formula & system & method & remark & overall reaction energy, from separated reactants to separated products [eV] & reaction energy from separated reactants to separated products, best site found [eV] & energy of reaction from isolated reactants to adsorbed products, before any product desorbs [eV] & desorption energy of the gaseous product [eV] \\
\hline
hydroxylated α-Al2O3(0001), with 15.3 bridging OH per nm² & reaction O-H* + HfI4 → O-HfI3* + HI (first ligand exchange), 1.37 nm² cell & ωB97M-V//r²SCAN+rVV10 & not checked against measurements & -1.77 & -2.40 & -2.17 & 0.40 \\